DFT results

monoclinic Ge8SnSe7 [Pm], middle impurity pair | hybrid DFT (HSE06) (remark: doubtful: it includes the strain energy of another functional's geometry) | pairwise interaction energy ΔE_int (positive = repulsive) -0.025 eV
half-Heusler ScNiBi [F-43m], (110) surface plane, 4.4 Å thick layer | MACE-MPA-0 (machine-learned potential) | γ_surf 0.98 J/m^2
orthorhombic Hf5ZrRu6 [Cmmm], (010) surface plane, 13.6 Å thick layer | hybrid DFT (HSE06) (remark: doubtful: it includes the strain energy of another functional's geometry) | γ_surf 2.66 J/m^2
rhombohedral YFeGe2 [R-3m], (11-20) surface plane, 4.0 Å thick layer | DFT (r2SCAN) (remark: not the ground state) | γ_surf 1.14 J/m^2
cubic TiRuIrAl [F-43m], (110) surface plane, 8.5 Å thick layer | hybrid DFT (HSE06) (remark: doubtful: it includes the strain energy of another functional's geometry) | γ_surf 3.08 J/m^2
tetragonal BeAg2GeSe4 [I-4], Bi_Se, 1 of 16 replaced | r2SCAN+D3(BJ)-ATM | net magnetic moment of the simulation cell (spin only) 1 μ_B | largest atomic spin magnetic moment 0.206 μ_B
monoclinic Mn3Fe3Pt2Ni4 [P2/m], Ni_Mn× (next to 4 Mn, 4 Ni and 4 Pt), supercell size: 36 atoms | DFT-PBEsol | average nearest-neighbor outward relaxation at the defect site -0.012 Å | maximum host-atom displacement 0.064 Å
monoclinic RuRhTe4 [P2_1/c], V_Te× (next to 2 Rh, 1 Ru and 1 Te), 24-atom cell, chemical potentials of the pure elements | TM (remark: doubtful: it includes the strain energy of another functional's geometry) | E_f 2.62 eV
monoclinic Ba2SiS4 (barium thiosilicate) [P2_1/m], V_Si×, 28-atom cell, chemical potentials of the pure elements | DFT (r2SCAN) | E_f 4.90 eV
monoclinic TiAlMo12 [P2/m] | EAM (force field) | G_H 101.6 GPa | Hill Young's modulus E_H 262.6 GPa | maximum phonon frequency at Γ (simulation cell) 300.6 cm^-1 | mixing energy relative to TiMo6 and AlMo6 in the R-3m structure -0.783 meV per atom | Voigt-Reuss-Hill Poisson ratio ν_VRH 0.293 | aggregate compressional wave velocity V_P 6.157 km s⁻¹
rhombohedral Ba3MgY3Se8 [R-3m], Te_Se (6-fold site), 1 of 16 replaced | DFT (r2SCAN) | D(E) averaged from about 0.4 eV below to about 0.4 eV above E_F 0.216 states/eV per atom
monoclinic Au2MgGeS3Se [Cm] | DFT (LDA) | calculated energy gap 0.39 eV